DFT results

- Ca3Ir4Sn4 (space group I-43m, no. 217): r²SCAN volume 23.3 Å³ per atom
- scacchite (MnCl2) (space group R-3m): r2SCAN+rVV10 volume 22.5 Å³ per atom
- As2Te9Cl4 (space group C2, no. 5): r2SCAN+D4 volume 34.7 Å³ per atom
- SrCu3Mn4O12 (space group Im-3, no. 204): GGA-PBE volume 9.7 Å³ per atom